{"formula": "MoV", "sg": "Cmmm, No. 65", "xc": "HSEsol", "calculated band gap [eV]": 0.00}
{"formula": "ordered Ge0.5Si0.5C", "sg": "P-6m2, No. 187", "case": "+0.5% uniaxial deformation along [11-20]", "xc": "HSE06+D3(BJ)", "calculated band gap [eV]": 2.07}
{"formula": "AlRbSiO4", "sg": "I-4, No. 82", "case": "with the lattice vectors of KAlSiO4", "xc": "RS-DDH", "calculated band gap [eV]": 8.67}
{"formula": "ZrNiAl-type SnPdLa", "case": "+4.5% uniaxial deformation along [11-20]", "xc": "DFT (PBEsol)", "calculated band gap [eV]": 0.00}
{"formula": "Rb3FrTe2", "sg": "P-4m2, No. 115", "xc": "MS0", "calculated band gap [eV]": 2.14}
{"formula": "ScTaO4", "sg": "I41md", "case": "on the lattice of GaTaO4", "xc": "HSE06 hybrid DFT", "calculated band gap [eV]": 5.01}
{"formula": "TaLaBa2O6", "sg": "R-3, No. 148", "case": "(0001)-plane biaxial strain: -3%, cell clamped out of plane", "xc": "r2SCAN meta-GGA", "calculated band gap [eV]": 4.34}
{"formula": "GaSF", "sg": "R3m", "case": "at 2 GPa", "xc": "DFT-LDA", "calculated band gap [eV]": 3.10}